Relaxed structures from a DFT study of O on P's site at the coherent twin boundary on (111) in BP (F-43m)

They can include metastable forms and reference structures, such as a clean host or a free molecule. Learned potentials proposed many of the starting structures, and made any amorphous part.

A guest at one site (B168OP167, charge +1), relaxed in r2SCAN:
336
Lattice="9.6231 -5.5559 0 0 11.1118 0 0 0 36.7155" pbc="T T T"
B 0 11.012 0.171
O -0.001 10.783 1.828
P 4.807 -2.774 1.936
P 7.993 -2.757 1.934
P 3.13 0.009 1.922
P 6.388 0.012 1.933
P 1.63 2.799 1.934
P 4.816 2.781 1.936
P 8.037 2.767 1.92
P 0 5.558 1.935
P 3.234 5.568 1.933
P 6.492 5.565 1.922
P 1.585 8.323 1.919
B 8.204 4.65 2.488
B 1.419 10.206 2.488
B 6.417 -3.701 2.601
B 4.767 -0.922 2.595
B 8.009 -0.891 2.609
B 3.206 1.855 2.601
B 6.417 1.867 2.595
B 4.856 4.634 2.595
B 1.614 4.665 2.609
B 0 7.397 2.591
B 3.206 7.423 2.595
B 0 2.198 2.718
P 4.8 -0.91 4.55
P 4.823 4.646 4.55
P 8.075 4.661 4.501
P 1.548 10.217 4.501
P 6.413 -3.69 4.558
P 8.009 -0.904 4.564
P 0 1.872 4.591
P 3.209 1.866 4.558
P 6.418 1.869 4.551
P 1.614 4.652 4.564
P 0 7.416 4.555
P 3.205 7.425 4.551
B 8.017 -4.615 5.204
B 3.184 -1.825 5.172
B 6.407 -1.838 5.21
B 1.606 0.941 5.204
B 4.813 0.941 5.208
B 8.017 0.947 5.216
B 3.216 3.718 5.21
B 6.439 3.73 5.172
B 0 3.755 5.223
B 1.606 6.503 5.216
B 4.81 6.497 5.208
B 0 9.27 5.215
P 8.021 -4.618 7.172
P 3.192 -1.83 7.153
P 6.411 -1.837 7.172
P 1.602 0.938 7.172
P 4.813 0.941 7.17
P 8.018 0.942 7.177
P 0 3.721 7.184
P 3.212 3.719 7.172
P 6.431 3.726 7.153
P 1.605 6.498 7.177
P 4.81 6.497 7.17
P 0 9.272 7.175
B 4.803 -2.76 7.815
B 8.017 -2.765 7.826
B 0 0.012 7.828
B 3.207 0.015 7.823
B 6.415 0.014 7.828
B 1.607 2.791 7.826
B 4.82 2.795 7.815
B 8.021 2.794 7.828
B 0 5.576 7.832
B 3.208 5.57 7.828
B 6.416 5.571 7.823
B 1.602 8.35 7.828
P 4.807 -2.765 9.809
P 8.018 -2.767 9.816
P 0 0.011 9.817
P 3.207 0.012 9.813
P 6.415 0.011 9.816
P 1.605 2.789 9.816
P 4.816 2.791 9.809
P 8.019 2.791 9.816
P 0 5.568 9.819
P 3.208 5.567 9.816
P 6.416 5.568 9.813
P 1.604 8.347 9.816
B 8.019 -4.619 10.474
B 3.207 -1.84 10.474
B 6.413 -1.842 10.471
B 1.604 0.937 10.474
B 4.812 0.938 10.471
B 8.018 0.938 10.475
B 0 3.714 10.474
B 3.21 3.714 10.471
B 6.416 3.716 10.474
B 1.605 6.494 10.475
B 4.811 6.494 10.471
B 0 9.271 10.475
P 8.019 -4.621 12.438
P 3.208 -1.843 12.437
P 6.414 -1.844 12.436
P 1.604 0.934 12.438
P 4.811 0.935 12.436
P 8.019 0.935 12.438
P 0 3.712 12.438
P 3.209 3.712 12.436
P 6.415 3.713 12.437
P 1.604 6.491 12.438
P 4.812 6.491 12.436
P 0 9.269 12.438
B 6.415 -3.696 13.091
B 1.604 -0.918 13.091
B 4.811 -0.917 13.09
B 8.019 -0.918 13.09
B 0 1.86 13.091
B 3.208 1.86 13.091
B 6.415 1.86 13.091
B 1.604 4.638 13.09
B 4.812 4.639 13.09
B 8.019 4.638 13.091
B 0 7.416 13.091
B 3.208 7.416 13.091
P 6.415 -3.698 15.057
P 1.604 -0.92 15.057
P 4.812 -0.92 15.057
P 8.019 -0.921 15.057
P 0 1.857 15.057
P 3.208 1.858 15.057
P 6.415 1.858 15.057
P 1.604 4.635 15.057
P 4.811 4.636 15.057
P 8.019 4.635 15.057
P 0 7.413 15.057
P 3.208 7.414 15.057
B 4.812 -2.773 15.711
B 8.019 -2.773 15.711
B 0 0.005 15.711
B 3.208 0.005 15.711
B 6.415 0.005 15.711
B 1.604 2.783 15.711
B 4.811 2.783 15.711
B 8.019 2.783 15.711
B 0 5.561 15.711
B 3.208 5.561 15.711
B 6.415 5.561 15.711
B 1.604 8.339 15.711
P 4.812 -2.776 17.677
P 8.019 -2.776 17.678
P 0 0.002 17.678
P 3.208 0.002 17.678
P 6.415 0.002 17.677
P 1.604 2.78 17.678
P 4.812 2.78 17.677
P 8.019 2.78 17.678
P 0 5.558 17.677
P 3.208 5.558 17.677
P 6.415 5.558 17.678
P 1.604 8.336 17.678
B 8.019 -4.628 18.332
B 3.208 -1.85 18.332
B 6.415 -1.85 18.332
B 1.604 0.928 18.332
B 4.811 0.928 18.332
B 8.019 0.928 18.332
B 0 3.706 18.332
B 3.208 3.706 18.332
B 6.415 3.706 18.332
B 1.604 6.484 18.332
B 4.811 6.484 18.332
B 0 9.262 18.332
P 8.019 -4.631 20.298
P 3.208 -1.853 20.298
P 6.415 -1.853 20.298
P 1.604 0.925 20.298
P 4.812 0.925 20.298
P 8.019 0.925 20.298
P 0 3.703 20.298
P 3.208 3.703 20.298
P 6.415 3.703 20.298
P 1.604 6.481 20.298
P 4.811 6.481 20.298
P 0 9.259 20.298
B 4.811 -0.928 20.953
B 8.019 -0.928 20.953
B 0 1.85 20.953
B 3.208 1.85 20.953
B 6.415 1.85 20.953
B 1.604 4.628 20.953
B 4.811 4.628 20.953
B 8.019 4.628 20.953
B 0 7.406 20.953
B 3.208 7.406 20.953
B 6.415 7.406 20.953
B 1.604 10.184 20.953
P 4.811 -0.93 22.919
P 8.019 -0.93 22.919
P 0 1.848 22.918
P 3.208 1.848 22.919
P 6.415 1.848 22.919
P 1.604 4.626 22.919
P 4.811 4.626 22.919
P 8.019 4.626 22.919
P 0 7.404 22.919
P 3.208 7.404 22.919
P 6.415 7.404 22.919
P 1.604 10.182 22.919
B 8.019 -2.783 23.574
B 3.208 -0.005 23.574
B 6.415 -0.005 23.574
B 1.604 2.773 23.574
B 4.811 2.773 23.574
B 8.019 2.773 23.574
B 0 5.551 23.574
B 3.208 5.551 23.574
B 6.415 5.551 23.574
B 1.604 8.329 23.574
B 4.811 8.329 23.574
B 0 11.107 23.573
P 8.019 -2.786 25.538
P 3.208 -0.008 25.538
P 6.415 -0.007 25.538
P 1.604 2.77 25.538
P 4.811 2.77 25.538
P 8.019 2.771 25.538
P 0 5.548 25.538
P 3.208 5.548 25.538
P 6.415 5.548 25.538
P 1.604 8.327 25.538
P 4.812 8.326 25.538
P 0 11.104 25.538
B 6.416 -1.86 26.195
B 1.604 0.918 26.194
B 4.811 0.918 26.195
B 8.019 0.918 26.195
B 0 3.696 26.195
B 3.207 3.696 26.195
B 6.414 3.696 26.196
B 1.604 6.474 26.195
B 4.812 6.474 26.195
B 8.019 6.474 26.194
B 0 9.252 26.195
B 3.208 9.252 26.196
P 6.416 -1.864 28.184
P 1.603 0.914 28.183
P 4.811 0.914 28.184
P 8.019 0.915 28.183
P 0 3.692 28.184
P 3.206 3.692 28.184
P 6.414 3.692 28.186
P 1.604 6.471 28.183
P 4.812 6.47 28.184
P 8.019 6.47 28.183
P 0 9.249 28.183
P 3.209 9.248 28.186
B 8.02 -2.791 28.845
B 3.207 -0.012 28.845
B 6.415 -0.012 28.843
B 1.603 2.765 28.845
B 4.808 2.765 28.847
B 8.019 2.767 28.844
B 0 5.545 28.843
B 3.208 5.544 28.843
B 6.416 5.544 28.845
B 1.604 8.323 28.844
B 4.814 8.321 28.847
B 0 11.1 28.844
P 8.021 -2.794 30.807
P 3.206 -0.015 30.808
P 6.415 -0.014 30.804
P 1.602 2.762 30.807
P 4.807 2.761 30.811
P 8.019 2.765 30.806
P 0 5.543 30.805
P 3.207 5.542 30.804
P 6.416 5.541 30.808
P 1.604 8.321 30.806
P 4.816 8.317 30.811
P 0 11.098 30.806
B 4.812 -0.941 31.461
B 8.019 -0.942 31.458
B 0 1.835 31.466
B 3.199 1.832 31.472
B 6.414 1.837 31.459
B 1.603 4.614 31.458
B 4.81 4.615 31.461
B 8.02 4.617 31.464
B 0 7.396 31.462
B 3.208 7.393 31.459
B 6.424 7.388 31.472
B 1.602 10.173 31.464
P 4.812 -0.943 33.423
P 8.019 -0.944 33.419
P 0 1.831 33.434
P 3.195 1.828 33.444
P 6.413 1.836 33.42
P 1.603 4.612 33.419
P 4.81 4.613 33.423
P 8.022 4.613 33.43
P 0 7.392 33.426
P 3.209 7.392 33.42
P 6.427 7.384 33.444
P 1.6 10.169 33.43
B 6.418 -1.87 34.079
B 1.579 0.896 34.116
B 4.81 0.909 34.079
B 8.017 0.907 34.073
B 0 3.687 34.076
B 3.205 3.686 34.079
B 6.415 3.688 34.077
B 1.605 6.463 34.073
B 4.812 6.465 34.079
B 8.044 6.452 34.116
B 0 9.248 34.085
B 3.208 9.244 34.077
P 6.414 -1.868 36.039
P 4.811 0.913 36.037
P 8.015 0.902 36.031
P 0 3.692 36.037
P 3.208 3.687 36.039
P 6.416 3.689 36.036
P 1.607 6.458 36.031
P 4.811 6.469 36.037
P 3.206 9.245 36.036
P 1.579 0.889 36.113
P 8.043 6.445 36.113
P 0 9.223 36.054
B 8.027 -2.789 36.697
B 3.21 -0.01 36.691
B 6.412 -0.015 36.691
B 8.016 2.747 36.683
B 1.596 2.767 36.697
B 4.813 2.765 36.692
B 0 5.543 36.69
B 3.211 5.541 36.691
B 6.413 5.545 36.691
B 1.607 8.303 36.683
B 4.81 8.321 36.692

A guest at one site (B168OP167, charge +1), relaxed in r2SCAN:
336
Lattice="9.6231 -5.5559 0 0 11.1118 0 0 0 36.7155" pbc="T T T"
P 8.016 -2.781 1.94
P 3.205 -0.003 1.94
P 6.413 -0.003 1.94
P 9.62 -0.003 1.94
P 1.601 2.775 1.94
P 4.809 2.775 1.941
P 8.016 2.775 1.94
P 3.205 5.553 1.94
P 6.413 5.553 1.94
P 9.62 5.553 1.94
P 1.601 8.331 1.94
P 4.809 8.331 1.94
B 9.62 -3.707 2.595
B 4.808 -0.929 2.596
B 8.016 -0.929 2.596
B 3.205 1.849 2.595
B 6.412 1.849 2.596
B 9.62 1.849 2.595
B 1.601 4.627 2.596
B 4.808 4.627 2.596
B 8.016 4.627 2.595
B 3.204 7.405 2.596
B 6.412 7.405 2.595
B 1.601 10.183 2.595
P 9.618 -3.709 4.561
P 4.806 -0.931 4.561
P 8.014 -0.931 4.562
P 3.202 1.847 4.561
P 6.41 1.847 4.562
P 9.618 1.847 4.561
P 1.598 4.625 4.561
P 4.806 4.625 4.562
P 8.014 4.625 4.561
P 3.202 7.403 4.562
P 6.41 7.403 4.561
P 1.598 10.181 4.561
B 6.409 -1.857 5.217
B 9.617 -1.857 5.216
B 1.598 0.921 5.216
B 4.805 0.921 5.216
B 8.014 0.921 5.217
B 3.202 3.699 5.216
B 6.41 3.699 5.216
B 9.617 3.699 5.216
B 1.597 6.477 5.217
B 4.806 6.478 5.217
B 8.013 6.477 5.216
B 3.201 9.255 5.216
P 6.406 -1.858 7.182
P 9.615 -1.859 7.181
P 1.595 0.92 7.18
P 4.803 0.92 7.18
P 8.012 0.919 7.182
P 3.199 3.697 7.18
P 6.408 3.698 7.18
P 9.615 3.698 7.18
P 1.595 6.475 7.182
P 4.803 6.477 7.182
P 8.011 6.476 7.18
P 3.198 9.254 7.181
B 8.011 -2.785 7.838
B 3.198 -0.006 7.838
B 6.407 -0.006 7.836
B 9.615 -0.009 7.84
B 1.595 2.77 7.838
B 4.804 2.772 7.836
B 8.012 2.772 7.837
B 3.199 5.549 7.836
B 9.615 5.55 7.837
B 6.408 5.55 7.837
B 1.595 8.328 7.838
B 4.8 8.329 7.84
P 8.008 -2.787 9.827
P 3.194 -0.007 9.827
P 6.404 -0.008 9.824
P 9.612 -0.013 9.831
P 1.592 2.767 9.827
P 4.801 2.771 9.824
P 8.01 2.771 9.826
P 3.197 5.548 9.824
P 6.406 5.549 9.826
P 9.612 5.548 9.825
P 1.591 8.326 9.827
P 4.796 8.329 9.831
B 6.403 -1.859 10.486
B 9.612 -1.87 10.497
B 1.59 0.917 10.491
B 4.799 0.918 10.483
B 8.008 0.917 10.484
B 3.195 3.695 10.483
B 6.406 3.697 10.486
B 9.613 3.698 10.489
B 1.592 6.473 10.486
B 4.8 6.475 10.484
B 8.01 6.474 10.489
B 3.188 9.257 10.497
P 6.401 -1.86 12.445
P 4.798 0.917 12.441
P 8.008 0.916 12.443
P 3.194 3.694 12.441
P 6.403 3.695 12.448
P 1.591 6.472 12.445
P 4.798 6.475 12.443
P 9.61 -1.875 12.466
P 1.588 0.915 12.456
P 9.608 3.698 12.452
P 8.008 6.47 12.452
P 3.182 9.257 12.466
B 9.611 -3.741 13.138
B 4.796 -0.933 13.101
B 8.007 -0.936 13.101
B 3.194 1.843 13.098
B 6.401 1.84 13.095
B 9.611 1.843 13.099
B 1.591 4.618 13.101
B 4.796 4.621 13.095
B 8.01 4.623 13.107
B 3.194 7.4 13.1
B 6.403 7.399 13.099
B 1.567 10.191 13.138
P 9.605 -3.744 15.134
P 4.799 -0.936 15.061
P 8.009 -0.933 15.058
P 3.199 1.846 15.059
P 6.399 1.836 15.053
P 9.611 1.845 15.058
P 1.591 4.622 15.061
P 4.791 4.621 15.053
P 7.988 4.611 15.075
P 3.198 7.401 15.058
P 6.404 7.399 15.058
P 1.562 10.188 15.134
B 8.01 -2.782 15.713
B 3.196 0.001 15.719
B 6.406 -0.011 15.713
B 9.613 -0.006 15.714
B 1.6 2.765 15.719
B 4.801 2.771 15.712
B 7.995 2.759 15.705
B 6.388 5.543 15.705
B 3.195 5.551 15.713
B 1.597 8.326 15.713
B 4.803 8.326 15.714
B 9.538 5.505 15.908
O 9.339 5.39 17.564
P 4.819 -2.781 17.673
P 8.067 -2.841 17.659
P 3.241 -0.012 17.671
P 6.441 -0.018 17.67
P 1.611 2.811 17.671
P 4.815 2.778 17.672
P 8.002 2.787 17.657
P 6.416 5.534 17.657
P 0.002 5.561 17.673
P 3.206 5.585 17.67
P 1.575 8.405 17.659
B 9.549 3.874 18.225
B 8.131 6.331 18.225
B 6.443 -1.889 18.332
B 3.211 -1.849 18.338
B 4.849 0.934 18.346
B 8.033 0.935 18.332
B 0.005 3.703 18.338
B 3.235 3.73 18.346
B 6.407 3.698 18.328
B 1.586 6.522 18.332
B 4.827 6.487 18.332
B 1.906 1.099 18.456
P 8.076 6.448 20.238
P 0 9.324 20.238
P 6.436 -1.855 20.287
P 3.222 -1.848 20.295
P 1.622 0.935 20.328
P 4.837 0.928 20.302
P 8.034 0.937 20.288
P 0.012 3.712 20.295
P 3.223 3.723 20.302
P 6.424 3.707 20.292
P 1.613 6.499 20.287
P 4.83 6.487 20.288
B 6.452 -3.712 20.909
B 1.62 -0.921 20.941
B 4.83 -0.927 20.947
B 8.033 -0.918 20.946
B 0.013 1.861 20.941
B 1.613 4.644 20.947
B 0.013 7.441 20.909
B 3.223 7.414 20.946
B 3.253 1.877 20.96
B 6.436 1.859 20.953
B 4.83 4.642 20.953
B 8.029 4.634 20.952
P 6.443 -3.707 22.891
P 1.615 -0.92 22.91
P 4.828 -0.923 22.91
P 8.033 -0.918 22.909
P 0.012 1.856 22.91
P 3.223 1.86 22.923
P 6.431 1.858 22.916
P 1.616 4.64 22.91
P 4.826 4.638 22.916
P 8.031 4.635 22.913
P 0.012 7.431 22.891
P 3.222 7.413 22.909
B 4.832 -2.778 23.553
B 8.034 -2.772 23.56
B 0.011 0.005 23.565
B 3.222 0.004 23.563
B 6.429 0.005 23.566
B 1.615 2.786 23.563
B 4.83 2.787 23.569
B 8.033 2.786 23.565
B 0.012 5.572 23.553
B 3.22 5.563 23.566
B 6.431 5.562 23.565
B 1.618 8.341 23.56
P 4.828 -2.776 25.522
P 8.031 -2.773 25.526
P 0.011 0.005 25.53
P 3.219 0.004 25.529
P 6.427 0.004 25.53
P 1.614 2.784 25.529
P 4.823 2.783 25.532
P 8.032 2.783 25.529
P 0.011 5.567 25.522
P 3.219 5.562 25.53
P 6.428 5.562 25.529
P 1.615 8.339 25.526
B 8.031 -4.625 26.184
B 3.221 -1.849 26.178
B 6.427 -1.848 26.182
B 1.614 0.931 26.183
B 4.822 0.93 26.184
B 8.03 0.932 26.183
B 0.01 3.712 26.178
B 3.218 3.709 26.184
B 6.428 3.71 26.184
B 1.614 6.488 26.182
B 4.823 6.486 26.183
B 0.012 9.265 26.184
P 8.028 -4.626 28.173
P 3.217 -1.85 28.17
P 6.424 -1.849 28.172
P 1.612 0.929 28.172
P 4.82 0.929 28.173
P 8.028 0.929 28.172
P 0.008 3.709 28.17
P 3.216 3.707 28.173
P 6.424 3.707 28.173
P 1.612 6.486 28.172
P 4.82 6.485 28.172
P 0.009 9.263 28.173
B 4.82 -2.775 28.831
B 8.028 -2.774 28.83
B 0.008 0.003 28.831
B 3.216 0.002 28.83
B 6.423 0.003 28.831
B 1.611 2.781 28.83
B 4.819 2.781 28.831
B 8.027 2.781 28.831
B 0.008 5.559 28.831
B 3.215 5.559 28.831
B 6.423 5.559 28.831
B 1.612 8.337 28.83
P 4.817 -2.776 30.795
P 8.025 -2.776 30.794
P 0.006 0.002 30.795
P 3.213 0.001 30.794
P 6.421 0.002 30.795
P 1.609 2.78 30.794
P 4.817 2.78 30.795
P 8.025 2.78 30.795
P 0.006 5.558 30.795
P 3.213 5.558 30.795
P 6.421 5.558 30.795
P 1.61 8.336 30.794
B 6.421 -3.702 31.448
B 1.609 -0.925 31.448
B 4.817 -0.925 31.448
B 8.025 -0.924 31.448
B 0.005 1.854 31.448
B 3.213 1.853 31.448
B 6.421 1.853 31.448
B 1.609 4.632 31.448
B 4.817 4.632 31.448
B 8.024 4.631 31.449
B 0.005 7.409 31.448
B 3.213 7.409 31.448
P 6.418 -3.704 33.414
P 1.607 -0.926 33.415
P 4.814 -0.926 33.415
P 8.022 -0.926 33.415
P 0.003 1.852 33.415
P 3.21 1.852 33.414
P 6.418 1.852 33.415
P 1.607 4.63 33.415
P 4.814 4.63 33.415
P 8.022 4.63 33.415
P 0.003 7.408 33.414
P 3.21 7.408 33.415
B 8.022 -4.63 34.069
B 3.21 -1.852 34.069
B 6.418 -1.852 34.069
B 1.606 0.926 34.069
B 4.814 0.926 34.069
B 8.022 0.926 34.069
B 0.002 3.704 34.069
B 3.21 3.704 34.069
B 6.418 3.704 34.069
B 1.606 6.482 34.069
B 4.814 6.482 34.069
B 0.002 9.26 34.069
P 6.415 -1.853 36.035
P 1.604 0.925 36.035
P 4.812 0.925 36.035
P 8.019 0.925 36.035
P 0 3.703 36.035
P 3.208 3.702 36.035
P 6.415 3.703 36.035
P 1.604 6.48 36.035
P 4.812 6.48 36.035
P 8.019 6.481 36.035
P 0 9.258 36.035
P 3.208 9.258 36.035
B 8.019 -2.78 36.69
B 3.207 -0.002 36.69
B 6.415 -0.002 36.69
B 1.603 2.776 36.69
B 4.811 2.776 36.69
B 8.019 2.776 36.69
B 0 5.554 36.69
B 3.207 5.554 36.69
B 6.415 5.554 36.69
B 1.603 8.332 36.69
B 4.811 8.332 36.69
B 0 11.11 36.69

A guest at one site (B168OP167, charge +1), relaxed in r2SCAN:
336
Lattice="9.6231 -5.5559 0 0 11.1118 0 0 0 36.7155" pbc="T T T"
P 4.813 -2.779 1.937
P 8.021 -2.779 1.937
P 0.002 -0.001 1.937
P 3.209 -0.001 1.937
P 6.417 -0.001 1.937
P 1.605 2.777 1.937
P 4.813 2.777 1.937
P 8.021 2.777 1.937
P 0.002 5.555 1.937
P 3.209 5.555 1.937
P 6.417 5.555 1.937
P 1.605 8.333 1.937
B 6.417 -3.704 2.591
B 1.605 -0.927 2.591
B 4.813 -0.926 2.591
B 8.021 -0.927 2.591
B 0.002 1.851 2.591
B 3.209 1.851 2.591
B 6.417 1.851 2.591
B 1.606 4.629 2.591
B 4.813 4.629 2.591
B 8.021 4.629 2.591
B 0.002 7.407 2.591
B 3.209 7.407 2.591
P 6.417 -3.704 4.554
P 1.606 -0.927 4.554
P 4.813 -0.926 4.554
P 8.021 -0.927 4.554
P 0.002 1.851 4.554
P 3.21 1.852 4.554
P 6.417 1.851 4.554
P 1.606 4.629 4.554
P 4.813 4.629 4.554
P 8.021 4.629 4.554
P 0.002 7.407 4.554
P 3.209 7.407 4.554
B 8.021 -4.63 5.208
B 3.21 -1.853 5.208
B 6.417 -1.852 5.208
B 1.606 0.926 5.208
B 4.813 0.926 5.208
B 8.021 0.925 5.208
B 0.002 3.704 5.208
B 3.21 3.704 5.208
B 6.417 3.703 5.208
B 1.606 6.481 5.208
B 4.813 6.481 5.208
B 0.002 9.259 5.208
P 8.02 -4.63 7.17
P 3.21 -1.853 7.17
P 6.417 -1.852 7.171
P 1.606 0.926 7.17
P 4.814 0.925 7.171
P 8.021 0.925 7.171
P 0.002 3.704 7.17
P 3.21 3.704 7.171
P 6.416 3.703 7.17
P 1.606 6.481 7.171
P 4.813 6.481 7.171
P 0.002 9.259 7.17
B 4.814 -2.779 7.827
B 8.021 -2.777 7.826
B 0.002 0 7.825
B 3.21 -0.001 7.826
B 6.417 0 7.828
B 1.606 2.778 7.826
B 4.813 2.777 7.827
B 8.02 2.777 7.826
B 0.002 5.556 7.827
B 3.209 5.555 7.828
B 6.416 5.555 7.826
B 1.606 8.333 7.826
P 4.815 -2.779 9.815
P 8.02 -2.776 9.812
P 0.002 0 9.812
P 3.212 -0.001 9.812
P 6.417 0 9.816
P 1.607 2.78 9.812
P 4.812 2.777 9.815
P 8.019 2.775 9.812
P 0.002 5.557 9.815
P 3.209 5.555 9.816
P 6.414 5.555 9.812
P 1.607 8.331 9.812
B 8.019 -4.629 10.466
B 3.21 -1.853 10.471
B 6.417 -1.852 10.478
B 1.608 0.927 10.466
B 4.814 0.925 10.478
B 8.02 0.925 10.478
B 0.002 3.704 10.471
B 3.21 3.704 10.478
B 6.417 3.703 10.471
B 1.606 6.481 10.478
B 4.812 6.481 10.478
B 0.002 9.257 10.466
P 8.015 -4.627 12.423
P 3.217 -1.857 12.433
P 6.417 -1.852 12.439
P 1.611 0.929 12.423
P 4.814 0.925 12.439
P 8.02 0.925 12.439
P 0.002 3.712 12.433
P 3.21 3.704 12.439
P 6.41 3.699 12.433
P 1.606 6.481 12.439
P 4.812 6.481 12.439
P 0.002 9.253 12.423
B 6.416 -3.704 13.094
B 1.603 -0.925 13.056
B 4.813 -0.925 13.099
B 8.02 -0.927 13.099
B 0.002 1.849 13.056
B 3.211 1.852 13.094
B 6.418 1.851 13.099
B 1.606 4.629 13.099
B 4.813 4.631 13.099
B 8.023 4.631 13.056
B 0.002 7.406 13.094
B 3.208 7.407 13.099
P 1.629 -0.94 15.041
P 0.002 1.879 15.041
P 7.997 4.616 15.042
P 6.417 -3.704 15.058
P 4.812 -0.927 15.065
P 8.022 -0.927 15.065
P 3.209 1.852 15.058
P 6.417 1.852 15.065
P 1.605 4.629 15.065
P 4.814 4.629 15.065
P 0.002 7.407 15.058
P 3.209 7.408 15.065
B 0.001 0 15.36
B 4.815 -2.779 15.721
B 8.019 -2.786 15.718
B 3.203 0.005 15.718
B 6.417 -0.001 15.722
B 1.607 2.77 15.718
B 4.812 2.777 15.721
B 8.028 2.78 15.718
B 0.001 5.557 15.721
B 3.209 5.555 15.722
B 6.423 5.561 15.718
B 1.598 8.336 15.718
P 4.825 -2.785 17.684
P 8.077 -2.833 17.682
P 3.134 -0.022 17.682
P 6.417 0 17.683
P 1.549 2.723 17.682
P 4.801 2.771 17.684
P 8.04 2.853 17.682
P 6.492 5.534 17.682
P 0.002 5.569 17.684
P 3.209 5.555 17.683
P 1.586 8.409 17.682
O 0.002 0 18.023
B 3.218 -1.858 18.34
B 6.443 -1.884 18.341
B 4.773 0.919 18.341
B 8.035 0.964 18.341
B 0.001 3.714 18.34
B 3.183 3.672 18.341
B 6.408 3.698 18.34
B 1.591 6.52 18.341
B 4.854 6.475 18.341
B 8.204 -4.736 18.361
B 1.422 0.819 18.361
B 0.002 9.47 18.361
P 8.043 -4.643 20.324
P 3.21 -1.853 20.308
P 6.424 -1.857 20.302
P 1.584 0.913 20.324
P 4.805 0.922 20.302
P 8.022 0.934 20.302
P 0.002 3.704 20.308
P 3.202 3.699 20.302
P 6.416 3.703 20.308
P 1.605 6.49 20.302
P 4.821 6.478 20.302
P 0.002 9.284 20.324
B 6.424 -3.708 20.95
B 1.609 -0.929 20.983
B 4.815 -0.93 20.955
B 8.022 -0.923 20.955
B 3.202 1.848 20.95
B 0.001 1.856 20.983
B 6.413 1.851 20.955
B 1.604 4.633 20.955
B 4.811 4.626 20.955
B 8.017 4.627 20.983
B 0.001 7.415 20.95
B 3.213 7.407 20.955
P 6.422 -3.707 22.921
P 1.608 -0.928 22.939
P 4.815 -0.928 22.922
P 8.021 -0.924 22.922
P 3.204 1.849 22.921
P 0.002 1.855 22.939
P 6.415 1.85 22.922
P 1.605 4.632 22.922
P 4.811 4.628 22.922
P 8.018 4.628 22.939
P 0.002 7.413 22.921
P 3.211 7.406 22.922
B 4.816 -2.78 23.573
B 8.02 -2.776 23.58
B 0.001 -0.001 23.585
B 3.212 -0.001 23.58
B 6.417 -0.001 23.576
B 1.606 2.78 23.58
B 4.81 2.776 23.573
B 8.019 2.775 23.58
B 0.001 5.558 23.573
B 3.209 5.555 23.576
B 6.414 5.555 23.58
B 1.607 8.331 23.58
P 4.814 -2.779 25.538
P 8.02 -2.777 25.542
P 0.002 -0.001 25.545
P 3.211 0 25.542
P 6.417 -0.001 25.54
P 1.607 2.779 25.542
P 4.812 2.777 25.538
P 8.02 2.776 25.542
P 0.002 5.557 25.538
P 3.209 5.555 25.54
P 6.415 5.556 25.542
P 1.606 8.332 25.542
B 8.02 -4.63 26.196
B 3.21 -1.853 26.193
B 6.416 -1.852 26.195
B 1.606 0.926 26.196
B 4.814 0.926 26.195
B 8.021 0.925 26.195
B 0.001 3.704 26.193
B 3.21 3.704 26.195
B 6.416 3.703 26.193
B 1.605 6.48 26.195
B 4.812 6.482 26.195
B 0.001 9.258 26.195
P 8.02 -4.63 28.183
P 3.21 -1.853 28.182
P 6.416 -1.852 28.182
P 1.606 0.926 28.183
P 4.813 0.926 28.182
P 8.021 0.925 28.182
P 0.001 3.704 28.182
P 3.21 3.704 28.182
P 6.416 3.703 28.182
P 1.605 6.481 28.182
P 4.813 6.482 28.182
P 0.001 9.259 28.183
B 4.813 -2.779 28.84
B 8.021 -2.778 28.84
B 0.002 -0.001 28.84
B 3.21 -0.001 28.84
B 6.417 -0.001 28.84
B 1.606 2.778 28.84
B 4.813 2.777 28.84
B 8.021 2.777 28.84
B 0.002 5.555 28.84
B 3.209 5.555 28.84
B 6.417 5.555 28.84
B 1.606 8.333 28.84
P 4.813 -2.779 30.801
P 8.021 -2.778 30.801
P 0.001 -0.001 30.801
P 3.209 -0.001 30.801
P 6.417 -0.001 30.802
P 1.605 2.777 30.801
P 4.813 2.777 30.801
P 8.021 2.777 30.801
P 0.001 5.555 30.801
P 3.209 5.555 30.802
P 6.417 5.555 30.801
P 1.605 8.333 30.801
B 6.417 -3.705 31.454
B 1.605 -0.927 31.454
B 4.813 -0.927 31.454
B 8.021 -0.927 31.454
B 0.002 1.851 31.454
B 3.209 1.851 31.454
B 6.417 1.851 31.454
B 1.605 4.629 31.454
B 4.813 4.629 31.454
B 8.021 4.629 31.454
B 0.002 7.407 31.454
B 3.209 7.407 31.454
P 6.417 -3.705 33.418
P 1.605 -0.927 33.418
P 4.813 -0.927 33.418
P 8.021 -0.927 33.418
P 0.001 1.851 33.418
P 3.209 1.851 33.418
P 6.417 1.851 33.418
P 1.605 4.629 33.418
P 4.813 4.629 33.418
P 8.021 4.629 33.418
P 0.001 7.407 33.418
P 3.209 7.407 33.418
B 8.021 -4.631 34.071
B 3.209 -1.853 34.071
B 6.417 -1.853 34.071
B 1.605 0.925 34.071
B 4.813 0.925 34.071
B 8.021 0.925 34.071
B 0.002 3.703 34.071
B 3.209 3.703 34.071
B 6.417 3.703 34.071
B 1.605 6.481 34.071
B 4.813 6.481 34.071
B 0.002 9.259 34.071
P 8.021 -4.631 36.035
P 3.209 -1.853 36.035
P 6.417 -1.853 36.035
P 1.605 0.925 36.035
P 4.813 0.925 36.035
P 8.021 0.925 36.035
P 0.002 3.703 36.035
P 3.209 3.703 36.035
P 6.417 3.703 36.035
P 1.605 6.481 36.035
P 4.813 6.481 36.035
P 0.002 9.259 36.035
B 4.813 -2.779 36.689
B 8.021 -2.779 36.689
B 0.002 -0.001 36.689
B 3.209 -0.001 36.689
B 6.417 -0.001 36.689
B 1.605 2.777 36.689
B 4.813 2.777 36.689
B 8.021 2.777 36.689
B 0.002 5.555 36.689
B 3.209 5.555 36.689
B 6.417 5.555 36.689
B 1.605 8.333 36.689
